Simulation summary

With r2SCAN meta-GGA, we obtain for IrPS (space group P2_1/c, No. 14) a cohesive energy with SOC of 5.07 eV atom⁻¹.
With r2SCAN meta-GGA, we obtain for BaSr2RuO6 (space group P2_1/c, No. 14) a PDOS(EF) of barium 5d orbitals per eV per atom of Ba of 0.042, a PDOS(EF) of strontium 4d orbitals per eV per atom of Sr of 0.069, a PDOS(EF) of ruthenium 4d orbitals per eV per atom of Ru of 1.43 and a PDOS(EF) of oxygen 2p orbitals per eV per atom of O of 0.33.